Simulation summary

At the r²SCAN on r²SCAN+rVV10 geometries level, a free-standing (001) film of 4 cation layers cut from polar orthorhombic (Pca21) HfO2 (polar axis c, with 2 H2O taken up on each face and 1 × (H⁺ taken off on the positive face and H⁺ added on the negative face) per 26 Å² cell) (remark: not checked against measurements; sensitive to the arrangement of H) shows a vacuum level difference between the polar faces (positive minus negative) of 0.55 eV.
At the r²SCAN on r²SCAN+rVV10 geometries level, a Pca2_1 ZrO2 (011) slab in vacuum (8 cation layers) (bulk polarization along c, 1×2 supercell, F⁻ bound to the positive termination and F in place of O on the negative one, 1 of each per 76 Å² cell) (remark: not checked against measurements; it may have no barrier to the lower form; only metastable) shows a vacuum level difference between the polar faces (positive minus negative) of 0.19 eV.
According to HSE06 on r²SCAN+rVV10 geometries, a Pca2_1 Hf0.5Zr0.5O2 (100) slab in vacuum (6 cation layers) (1 NH3 adsorbed for every 26 Å² of each face, alternately stacked Hf and Zr planes, polar direction parallel to c) (remark: not checked against measurements; sensitive to the arrangement of H) has a vacuum level difference between the polar faces (positive minus negative) of -0.24 eV and an ionisation energy change ΔIE from the bare film (bulk band-edge reference, two-face average) of -1.19 eV.
According to HSE06 on r²SCAN+rVV10 geometries, a (0001) slab in vacuum with 3 cation layers cleaved from bulk wurtzite ZnO (space group P6_3mc) ((2×2) cell, OH⁻(ads) on the (+) face, H⁺(ads) on the (−) face, 2 of each per 36 Å²) (remark: not checked against measurements; sensitive to the arrangement of H) has a vacuum level difference between the polar faces (positive minus negative) of -0.94 eV.